crystal, symmetry, system, theory, remark, result
amorphous In-Zn mixed oxide with a molar In-to-Zn ratio of 2:1, -, "In atom (with a share of the trapped electrons; neighbours O at 2.13, 2.15, 2.18 and 2.20 Å; nearest metal In at 2.81 Å; 4.08 Å from the defect) at interstitial H (charge -1; as a hydroxyl; nearest metals In at 2.4 Å, In at 2.5 Å, In at 2.6 Å, Zn at 2.6 Å and In at 2.9 Å)", HSE06 ΔSCF on r2SCAN geometries, "not checked against measurements; a learned potential made the glass; the structure isn't a minimum in HSE06; it may ionize in a larger cell; metals trap two of the electrons, and in HSE06 such forms are almost never as stable as charge +1; includes a lasting rearrangement of the glass; without the cell's charged background, about 0.2 eV higher per unit of positive charge", core-level In 3d binding-energy shift (relative to its element's mean in the defect-free film) -0.72 eV
pristine copper (111) substrate, -, "C atom (bonded to 3 H and N; one of 8 alike) of intact adsorbed Ti(NMe2)4, surface coverage 0.67 nm⁻²", RPBE ΔSCF on r2SCAN+rVV10 geometries, "its lab check passed, but had no case like this", "core-level C 1s binding energy (from the Fermi level, calibrated to one measured line) 285.67 eV"
gaseous Ti(MeCp)H3, -, name: trihydrido(methylcyclopentadienyl)titanium, r2SCAN-D4//ωB97X-D3(BJ), not checked against measurements, vertical ionization energy 9.18 eV; adiabatic ionization energy (the cation is rearranged) 7.65 eV; vertical electron affinity 0.60 eV; adiabatic electron affinity 1.02 eV; anion vertical detachment energy 1.29 eV
amorphous form of In2O3, -, "In atom (neighbours O at 2.10, 2.10, 2.31, 2.32 and 2.48 Å; H at 1.85 Å; nearest metal In at 3.25 Å; 1.85 Å from the defect) at an O vacancy holding one H (charge +1; as H on metal; the missing O was bonded to 4 In; nearest metals In at 2.3 Å, In at 2.4 Å, In at 2.5 Å, In at 2.5 Å and In at 3.0 Å)", r2SCAN, "not checked against measurements; a learned potential made the glass; without the cell's charged background, about 0.2 eV higher per unit of positive charge; with the core hole its sign may differ", initial-state In 1s binding-energy shift (relative to its element's mean in the defect-free film) 0.26 eV; initial-state In 1s binding-energy shift (relative to the same atom without the defect) -0.11 eV
TiSi2, Cmcm, "randomly placed interstitial O atoms, 6.1 per 100 lattice sites, begun on the site that a later DFT search found", LDA on PBEsol geometries, -, change in energy per interstitial (if begun instead on the site that a learned potential chose) 0.11 eV
HF2⁻-induced splitting of GeF3-OGe(OH)3 (GeO2 model cluster) at its Ge–O bond under aqueous conditions, -, "3 added explicit waters, c(etchant) = 1 mol/L, along the associative path", ωB97M-V/SMD//B3LYP-D4, this method missed its lab check; the change with temperature is unreliable, "Gibbs energy barrier at 80 °C (largest rise from the reactants or any minimum reached first, even off the path) 55.9 kJ/mol; log10 of the Eyring rate per bond in s⁻¹ (80 °C, 1 mol/L of etchant) 4.6"
clean TiN(100), -, "ordered monolayer of the alkyne C12H5F17 (R-C≡CH → RCC* + ½ H2, R = 1H,1H,2H,2H-perfluorodecyl), 2.8 × 10¹⁴ molecules/cm², 1 per cell", r2SCAN+rVV10 on rev-vdW-DF2 geometries, not checked against measurements, "reaction energy per molecule (from the uncoated surface and the gas, negative if favourable) -1.28 eV; work function of the uncoated surface 2.79 eV"
"HfO2(-111) (monoclinic, hydroxylated, terminal OH 2.3/nm², bridging OH 2.3/nm²)", -, "band of the umbrella of CH3 bonded to C (2 modes per cell) at the reacting site after the step O-H* + AlEt3 → O-AlEt2* + C2H6, lateral cell size 1.3 nm²", rev-vdW-DF2, not checked against measurements; the product may have lower forms, "infrared intensity (per cell, field normal to the surface) 0.0 km/mol"
amorphous In-Ga mixed oxide with a molar In-to-Ga ratio of 1:1, -, "In atom (bonded to 5 O; 2.95 Å from the defect) at an O vacancy holding two H (charge +2; as one H on metal and a hydroxyl; the missing O was bonded to 2 In and 1 Ga; nearest metals Ga at 1.8 Å, In at 2.3 Å, In at 2.9 Å, In at 3.7 Å and Ga at 3.7 Å)", r2SCAN, "such values missed their lab check, which had only other elements; a learned potential made the glass", quadrupole coupling C_Q of ¹¹⁵In 383 MHz; field-gradient asymmetry η 0.38
hydroxylated β-Ga2O3(010) surface with 5.8 terminal and 5.8 bridging OH groups per nm², -, "C atom (in C2H6GaO; bonded to 2 H, C and Ga) of the adsorbed product of the step O-GaEt2* + H2O → O-GaEt(OH)* + C2H6 (earlier: GaEt3 binds at O-H and loses Et as C2H6), surface coverage 0.73 nm⁻²", PBEsol ΔSCF on r2SCAN+rVV10 geometries, not checked against measurements; the product may have lower forms, "core-level C 1s binding-energy shift (relative to C bonded to 2 H, C and Ga in gaseous GaEt3) -0.12 eV"
a-SiO2 with 4.1 F atoms/nm², -, "etch step (*O)SiF3 + HF(g) → *OH + SiF4(g) (HF breaking the last Si-O back bond; once the site has reacted with 2 HF), Si site with initial Si-F bond lengths of 1.56, 1.57 and 1.57 Å and Si-O of 1.60 Å, cleavage of the 1.60 Å bond, 1.45 nm² surface cell", r2SCAN+rVV10, "this method missed its lab check on barriers; one patch of a glass that a learned potential made; one site of one small amorphous model; the surface is metastable, as it has a lower form", activation barrier (from the adsorbed state) 1.01 eV; transition-state energy (relative to the separated reactants) 0.60 eV; reverse barrier (from the adsorbed products) 1.02 eV
reaction Ru(CH2CHCH2)2(cod)* → Ru(CH2CHCH2)(cod)* + CH2CHCH2* on Ru(0001) precovered with 7.5 CO per nm², -, "1.59 nm² cell, cod: 1,5-cyclooctadiene", r2SCAN+rVV10//rev-vdW-DF2, "the same calculation in rev-vdW-DF2 missed its lab check on clean surfaces' barriers; the barrier may be too high, as the path starts above the reactants' lowest state; the saddle has no imaginary mode on a rigid slab; a lower path may have been missed; any barrier to entering the layer is left out; the saddle is mainly another motion than the bond's breaking", energy of the transition state relative to the gas-phase reactant -1.36 eV
monoclinic ZrO2, P21/c, "Hf on Zr's site next to Ta on Zr's site, charge +1, atom: Hf with 7 O at 2.05 to 2.29 Å, part of the defect", r2SCAN ΔSCF, "such values missed their lab check, which had only other elements; the frozen core may make Hf's shifts 10 to 20% too large", core-level Hf 4f binding-energy shift (relative to Hf on Zr's site at charge 0) 0.23 eV; initial-state part of the Hf 4f shift (relative to Hf on Zr's site at charge 0) 0.22 eV; final-state (screening) part of the Hf 4f shift (relative to Hf on Zr's site at charge 0) 0.01 eV
Mo impurity at the coincidence interface of (111)-oriented Cu and (0001)-oriented Ru, -, "replacing copper 3.2 Å away from the interface, one solute atom every 0.72 nm², ruthenium strained -2.7% and -2.7% to fit a 13:12 ratio of surface cells at 16.1° rotation", r2SCAN, "not checked against measurements; an idealized interface, with no sites tried inside the Ru", segregation energy from a substitutional site in bulk Cu (negative if bound) -0.29 eV
ZrSiO4, I41/amd, "vacancy of Zr, net spin 1 μB at charge -1 and 0 μB at charge -2", HSE06, one charge is never the lowest (negative U), transition level above valence band (-1/-2) 1.48 eV; transition level below conduction band (-1/-2) 4.97 eV
inward hopping of O at the Al termination of NiAl(100), -, "initial state: most stable surface site, final state: most stable subsurface site down to 2.15 Å, moving atom: the most weakly adsorbed of 7 O per cell (10.6 nm⁻²), others remain adsorbed", RPBE on rescaled rev-vdW-DF2 geometries, "not checked against measurements; the layer reconstructs the surface, and other reconstructions may be lower; metastable, as a structure with a displaced host atom lies lower; a whole plane shifted sideways, so it may depend on the slab's size; the saddle leads to a state with a displaced host atom", overall barrier (without zero-point energy) 1.53 eV